{"compound": "Nb3Ir", "space_group": "Pm-3n", "system": "+1.2% biaxial strain in the (001) plane", "method": "DFT (PBEsol)", "remark": "doubtful: the k-mesh, or the interpolation on it, may be too coarse", "N(E) within ~0.2 eV of EF [states/eV per atom]": 0.661}
{"compound": "CHfNNb", "space_group": "P3m1, No. 156", "system": "fixed TaNbCN cell", "method": "DFT (r2SCAN)", "N(E) within ~0.2 eV of EF [states/eV per atom]": 0.624, "⟨vF⟩ [10⁵ m/s]": 3.961}
{"compound": "MnNiRhSn", "space_group": "F-43m, No. 216", "system": "+3% (111) biaxial strain", "method": "DFT-LDA", "N(E) within ~0.2 eV of EF [states/eV per atom]": 0.784, "⟨vF⟩ [10⁵ m/s]": 3.832, "electron spin polarization in an energy window around EF [%]": -30.11, "highest spin magnetic moment among all atomic sites [μB]": 3.499}
{"compound": "MoS2Se2Ta", "space_group": "P3m1, No. 156", "system": "-3% (0001) biaxial strain", "method": "PBE+D3(BJ)", "N(E) within ~0.2 eV of EF [states/eV per atom]": 0.441, "strain energy per atom [meV atom⁻¹]": 28.28, "half-trace of the in-plane stress tensor (compression negative) [GPa]": -7.953}
{"compound": "YSb2", "space_group": "P6/mmm", "method": "DFT (PBEsol)", "remark": "doubtful", "N(E) within ~0.2 eV of EF [states/eV per atom]": 0.755, "⟨vF⟩ [10⁵ m/s]": 5.922}
{"compound": "GaBAsSb", "space_group": "R3m", "system": "on the lattice of GaBPSb", "method": "r2SCAN+rVV10", "N(E) within ~0.2 eV of EF [states/eV per atom]": 0.376}
{"compound": "Al4CuNiW2", "space_group": "P4/mmm, No. 123", "system": "biaxially strained by +1.6% in the (001) plane, cell otherwise fixed", "method": "WC", "N(E) within ~0.2 eV of EF [states/eV per atom]": 0.778}
{"compound": "Au2I3", "space_group": "R-3c, No. 167", "method": "LAK", "N(E) within ~0.2 eV of EF [states/eV per atom]": 0.786}
{"compound": "TiMo", "space_group": "R-3m", "method": "DFT (PBEsol)", "N(E) within ~0.2 eV of EF [states/eV per atom]": 1.235, "⟨vF⟩ [10⁵ m/s]": 4.168, "E − E(Cmmm) [meV atom⁻¹]": 267.9}
{"compound": "MnMo", "space_group": "R-3m, No. 166", "method": "DFT (PBEsol)", "remark": "not the ground state", "N(E) within ~0.2 eV of EF [states/eV per atom]": 1.425, "⟨vF⟩ [10⁵ m/s]": 3.670, "electron spin polarization in an energy window around EF [%]": -3.19, "highest spin magnetic moment among all atomic sites [μB]": 0.663, "E − E(Cmmm) [meV atom⁻¹]": 243.4}
{"compound": "BaMn2O6Sn", "space_group": "P4/mmm, No. 123", "method": "DFT-LDA", "N(E) within ~0.2 eV of EF [states/eV per atom]": 0.256, "electron spin polarization in an energy window around EF [%]": 56.31, "highest spin magnetic moment among all atomic sites [μB]": 2.768}
{"compound": "copper indium telluride", "space_group": "C2/m, No. 12", "system": "biaxially strained by +1% in the (100) plane, cell otherwise fixed", "method": "DFT (PBE)", "N(E) within ~0.2 eV of EF [states/eV per atom]": 0.670, "⟨vF⟩ [10⁵ m/s]": 5.576, "strain energy per atom [meV atom⁻¹]": 1.475, "half-trace of the in-plane stress tensor (compression negative) [GPa]": 1.118}